First-principles data

| formula | symmetry | case | method | remark | result |
|---|---|---|---|---|---|
| MoH₂ adsorbate on Mo(111) | - | - | rev-vdW-DF2 | - | Bader charge on the adsorbate (net) -0.68 e; work function shift on adsorption at 1 adsorbate per 1.2 nm² 0.09 eV; highest unscaled harmonic adsorbate frequency ω_max 1322 cm^-1 |
| AlN | No. 186 | slip by 1/3[-12-10] on (10-10), cut at d = 1.78 Å, in-plane biaxial strain ε∥ = −2% (tension positive) | r2SCAN meta-GGA | not checked against measurements | unstable SFE with out-of-plane relaxation only 2466 mJ/m²; u_max/u_slip on the γ-line, with relaxation only perpendicular to the slip plane 0.5; ideal shear strength (atoms relaxed only normal to the slip plane) 25.82 GPa |
| reaction SiFBr₂I(g) → SiFBrI(g) + Br(g) | - | - | PBE0-D3(BJ)//ωB97X-D3(BJ) | not checked against measurements | ΔE_diss(0 K) 3.78 eV |
| one Hf adatom on free-standing monolayer h-BN with a four-atom hole (one N and its three neighbours) whose 6 rim atoms each carry one H | - | at the top of the penetration barrier | r²SCAN+rVV10 | - | nearest-neighbour Hf–B distance 2.74 Å; energy penalty for distorting the sheet 2.11 eV |
| amorphous HfO₂ with 6.7 OH/nm² | - | reaction O-H* + Hf(NEtMe)4 → O-Hf(NEtMe)3* + HNEtMe (Hf(NEtMe)4 = tetrakis(ethylmethylamido)hafnium) at a full inhibitor layer of acetic acid (bound by AcOH + OH* → C2H3O2* + H2O; 6.7 per nm²), less one molecule per cell,, cell footprint 1.19 nm², gas pressure set to 10 Pa | transition-state theory on r²SCAN+rVV10 | not checked against measurements; a surface atom is drawn up, over an unknown barrier; crowded by its periodic images; from a constrained structure, not a true saddle; one patch of a glass that a learned potential made; the separated products may be too high; the true top may be higher; with estimated vibrations | log10 of the site-normalized net reaction rate in s⁻¹ at 150 °C, with competing channels neglected -7.8; log10 of the site-normalized net reaction rate in s⁻¹ at 250 °C, with competing channels neglected -7.7; log10 of the site-normalized net reaction rate in s⁻¹ at 350 °C, with competing channels neglected -7.6 |
| NiSi | Pnma | free-standing 0.77 nm thick (100) film, 12 atomic layers, both faces Si-terminated and cut 0.87 Å above the next Ni layer, with 5.4 O atoms/nm² adsorbed in an ordered layer on the top face, 300 K, current along [010] | RPBE on rescaled r²SCAN geometries | not checked against measurements | Sharvin conductance per unit width 6.34 G₀/nm; ballistic conductance per unit cross-sectional area 0.630 ×10¹⁵ S/m²; area-normalized ballistic conductance relative to bulk 1.12; relative conductivity σ/σ_bulk (constant-τ approximation, same τ for both) 0.757; ballistic conductance relative to the clean film along the same crystal direction 1.01 |
| Mg-doped wurtzite ZnO with Mg on 33.3% of cation sites | - | zero external stress, single Zn₃₂Mg₁₆O₄₈ SQS cell, lowest-lying free (unconstrained) switching path found, 48-f.u. cell | DFT (PBEsol) | not checked against measurements; its saddle is one of uniform reversal | energy barrier to polarisation reversal, ΔEb 59.3 meV per formula unit |
| gaseous bis(1-dimethylamino-2-methyl-2-propoxo)tin (Sn(dmamp)2) | - | Sn atom (bonded to 2 O and 2 N), isolated gas-phase molecule | r²SCAN on r²SCAN+rVV10 geometries | - | Bader charge on Sn in the ground state 1.25 e; Q_Bader of Sn (final state, incl. core-hole charge) 1.68 e |
| rutile (TiO₂) | - | substitutional Pb on the Ti site, chemical potentials referenced to the elemental phases | rev-vdW-DF2 with HSE06 band edges | not checked against measurements | formation energy (EF = Eg/2) 7.67 eV; most stable charge state with the Fermi level at midgap 0.00 e |
| the gas-phase dissociative ionization e⁻ + TiCl4(NCMe) → TiCl3(NCMe) + Cl⁺ + 2 e⁻ | - | NCMe: acetonitrile | B2GP-PLYP-D3(BJ)//ωB97X-D3(BJ) | not checked against measurements | thermodynamic threshold energy at 0 K 16.20 eV |
| aqueous reaction H2O + H6N2O2Si2 (SMILES O[Si]1(O)N[SiH2]N1) → Si(OH)3(NHSiH2NH2) | - | solutes in molecular (undissociated) form, 1 M in pure water, implicit solvation only | DLPNO-CCSD(T)/CBS//B3LYP-D4 plus ωB97M-V/SMD solvation | checked against only a few measurements | free-energy change ΔG from reactants to products at 25 °C -89.7 kJ mol⁻¹ |
| gas-phase reaction e + WH₂F₄ → WHF₄ + H⁺ + 2e | - | - | B2GP-PLYP-D3(BJ)//ωB97X-D3(BJ) | not checked against measurements | thermodynamic threshold energy at 0 K 15.61 eV |
| (100) silicon with a 2×1 dimer reconstruction and every dimer atom singly Cl-terminated | - | etch step (*Si)2(*SiCl)Si• + ClF3(g) → (*Si)2(*SiCl)SiF + ClF2(g) (the dangling bond taking F from ClF3), 1.18 nm² slab model | r²SCAN+rVV10 | its k-points omit Γ, so the gap may be too wide | theoretical band gap of the thin slab before the reaction step, including surface states 1.12 eV |
| gas-phase reaction SbCl2(NHMe) → SbCl2 + NHMe | - | - | a collision-limit estimate on r²SCAN-D4//PBE0-D3(BJ) | not checked against measurements | upper limit of log10 k∞ (k∞ in s⁻¹) at 200 °C -7.5; upper limit of log10 k∞ (k∞ in s⁻¹) at 300 °C -3.0; upper limit of log10 k∞ (k∞ in s⁻¹) at 400 °C 0.3 |
| a-InGaZnO₄ cooled at a rate of 3 × 10¹² K/s | - | Zn atom (bonded to 5 O at 1.89 to 2.33 Å), non-defective cell, melt-quench realization 5 | r²SCAN with semicore states | such values missed their lab check; a learned potential made the glass | ⁶⁷Zn quadrupolar coupling constant C_Q -31.8 MHz |
| [ScF₂(H₂O)₄]⁺(aq) + F⁻(aq) ⇌ [ScF₃(H₂O)₃](aq) + H₂O | - | - | LC-ωPBE-D3(BJ)/SMD//B3LYP-D4 with no outer waters | the same calculation in ωB97M-V/SMD missed its lab check; the method's mean absolute error on like measurements is 8.8 log units | common logarithm of the equilibrium binding constant at 25 °C 18.2 |
| amorphous mixed oxide of indium, gallium and zinc in the atomic proportions 2:2:1 | - | O atom (neighbours In at 2.08 Å (which has 5 O), In at 2.08 Å (6 O), In at 2.11 Å (5 O); 2.6 Å from the defect) at interstitial H (charge -1; as H on metal; nearest metals In at 1.9 Å, In at 2.0 Å, Ga at 2.6 Å, Ga at 3.1 Å and In at 3.1 Å) | LAK on r²SCAN geometries | such values missed their lab check; a learned potential made the glass; usually not the lowest form at this charge | electric quadrupole coupling constant C_Q of the O-17 nucleus 4.05 MHz; quadrupolar asymmetry parameter ηQ 0.61 |
| clean (110) facet of W | - | reaction Hf(OiPr)4 → Hf(OiPr)3* + OiPr* (Hf(OiPr)4 = tetraisopropoxohafnium) at a full inhibitor layer of butanethiol (bound by BuSH → C4H9* + S* + ½ H2; 2.7 per nm²), less one molecule per cell,, cell footprint 1.48 nm², gas pressure set to 10 Pa | transition-state theory on rev-vdW-DF2//r²SCAN+rVV10 | not checked against measurements; a higher saddle may lie on the way; an unconfirmed saddle; the inhibitors move aside, over an unknown barrier; with estimated vibrations | decadic logarithm of the rate coefficient in s⁻¹ for reaction out of the adsorbed state at 250 °C 4.7 |
| a-SiOCN (11 at.% H, Si₄₀O₄₀N₁₈C₁₀H₁₄ supercell) | - | reaction Si-C + H2O → Si-OH + H-C of one molecule with one Si-C bond, at one 1.98 Å bond picked for a low transition state and for a low product, with the attacked Si bonded to 2 O, 1 N and 1 C, and the leaving C to 2 H and 2 Si at angles of 97°, 109° and 140° to the bond | r²SCAN+rVV10 | barely checked against measurements; the glass is a bond-switching model; probably about 0.2 eV too low, to judge by coupled cluster on molecules | energy of the activated complex relative to the free gas and the bare glass 0.39 eV; activation energy relative to the molecule's lowest-energy state next to the bond 1.07 eV |
| free pair of neutral hydrogen and helium atoms | - | screened-to-unscreened ratio of the internuclear potential, for the lowest state found | scalar-relativistic r²SCAN | not checked against measurements | interatomic screening function at 0.25 Å separation 0.340; interatomic screening function at 0.3 Å separation 0.280; interatomic screening function at 0.35 Å separation 0.235; interatomic screening function at 0.4 Å separation 0.201; interatomic screening function at 0.45 Å separation 0.176; interatomic screening function at 0.5 Å separation 0.156 |
| freestanding Hf₀.₅Zr₀.₅O₂ membrane with (001) faces and 6 cation layers, derived from the tetragonal P42/nmc polymorph | - | indexed using lattice parameters 3.6, 3.6 and 5.2 Å, Hf planes alternating with Zr planes, 1 exchange(s) of type O → 2 Cl per 26 Å² on each of the two surfaces | PBEsol on r²SCAN+rVV10 geometries | not checked against measurements; the film left that phase as it relaxed, and what it became depends on the search | surface excess energy per unit area, averaged over the top and bottom surfaces and referenced to the crystal and free HCl and H₂O at 0 K 0.487 J/m²; relative energy ΔE with the bulk m-phase (P21/c) and isolated HCl and H₂O at 0 K as reference states 236.5 meV per cation; ΔE per O → 2 Cl exchange vs. the bare slab (HCl in, H₂O out, negative if favorable) -1.453 eV; absolute value of the vacuum-level discontinuity across the film 0.00 eV |
| Ni-site Cu in amorphous Zr₆₁Ni₃₉ | - | averaged over sites | r2SCAN meta-GGA | this method missed its lab check; a learned potential made the glass; only 2 sites gave a value; sites were chosen for an easy hop of the host's atom | ΔEa vs Ni self-diffusion, vacancy hop (barrier difference − binding) -0.04 eV |
| free pair of neutral manganese and germanium atoms | - | lowest-energy electronic solution found, vs. two non-interacting atoms | scalar-relativistic Hartree-Fock | not checked against measurements | interaction energy at a separation of 1.2 Å 45.27 eV; interaction energy at a separation of 1.3 Å 30.09 eV; interaction energy at a separation of 1.4 Å 20.49 eV; interaction energy at a separation of 1.5 Å 14.21 eV; interaction energy at a separation of 1.6 Å 9.796 eV; interaction energy at a separation of 1.8 Å 4.126 eV |
| polar o-phase (Pca21) ZrO₂ (001) film with 6 layers of metal ions and vacuum on both sides | - | polar axis along c, under +1.5% biaxial strain, clean surfaces labeled by the as-cut polarization | r²SCAN+rVV10 | not checked against measurements; the film left that phase as it relaxed, and what it became depends on the search | mean M–(μ_2-O) bond distance on the face with positive bound charge 1.97 Å; mean Bader charge of 2-coordinate oxygen at the positively polarised face -1.21 e; mean M–(μ_4-O) bond distance on the face with positive bound charge 2.25 Å; mean Bader charge of 4-coordinate oxygen at the positively polarised face -1.39 e |
| electron-attachment-induced cleavage of vapor-phase SbHBr₂ into neutral SbHBr and the atomic bromine anion | - | - | r²SCAN-D4//ωB97X-D3(BJ) | not checked against measurements | thermodynamic threshold energy at 0 K -0.57 eV |
| reaction tmm* → CH2C(CH)CH2* + H* on Ru/Si-terminated CsCl-type RuSi(110) | - | tmm: trimethylenemethane | harmonic transition-state theory on RPBE//rev-vdW-DF2 | - | log10(k1/s⁻¹), forward step, T = 200 °C -0.1; log10(k1/s⁻¹), forward step, T = 300 °C 2.1; log10(k1/s⁻¹), forward step, T = 400 °C 3.7; log₁₀(k_−1/s⁻¹), reverse step, per site with θ = 1 for each reacting adsorbate, T = 300 °C 7.6 |
| gas-phase dissociative ionization e⁻ + BH(OtBu) → BH⁺ + OtBu + 2 e⁻ | - | - | r²SCAN-D4//ωB97X-D3(BJ) | not checked against measurements | thermodynamic threshold energy at 0 K 14.84 eV |
| the gas-phase ion-pair formation e⁻ + SOF → SF⁺ + O⁻ + e⁻ | - | - | PBE0-D3(BJ)//ωB97X-D3(BJ) | not checked against measurements | thermodynamic threshold energy at 0 K 14.12 eV |
| Si(001)-(2×1) with no spectator adsorbates around the reaction site | - | reaction H* + Br* → HBr(g) (recombinative desorption) at neighbouring atoms of two dimers in one row (Si-H and Ge-Br), lateral cell area of 2.36 nm² | RPBE//r²SCAN+rVV10 | not checked against measurements; a state with two lone dangling bonds may have a lower, spin-polarized form | reaction energy ΔEr to the isolated products 1.54 eV |
| aqueous Si(OH)₃-OSi(OH)₃ + F⁻ reaction (Si–O cleavage, SiO₂ cluster model) | - | 3 additional explicit H₂O, etchant at 1 mol L⁻¹, associative reaction path | ωB97M-V/SMD//B3LYP-D4 | this method missed its lab check | Gibbs free energy of association of the separated reactants into the reactant complex at 25 °C -4.4 kJ mol⁻¹; relative Gibbs energy of TS1 (Si-F formation, 25 °C, separated reactants taken as zero) 22.0 kJ mol⁻¹; Gibbs energy of the addition intermediate at 25 °C measured from the isolated reactants 8.9 kJ mol⁻¹; Gibbs free energy of TS2 (Si–O bond cleavage) relative to the separated reactants at 25 °C 49.9 kJ mol⁻¹; free energy of the product complex with respect to the isolated reactants at 25 °C 23.1 kJ mol⁻¹ |
| iPrOH adsorbed on bare Ru(0001) | - | 0.99 intact molecules per nm² | r²SCAN+rVV10 | - | Bader charge on the adsorbate (net, positive for electron loss) 0.02 e; ΔΦ -1.03 eV |
| anatase TiO₂ supercell of 16 formula units with 1 Ti replaced by Be and 1 O vacancy | - | most stable arrangement identified, P1 cell fully relaxed at 0 GPa, ideal anatase axis convention with a ≤ b | DFT-LDA | not checked against measurements; includes local shifts around the defects | avg. Ti polar shift ∥ a 0.006 Å; site-averaged Ti polar displacement δb 0.038 Å; average c-axis polar displacement of titanium atoms 0.029 Å |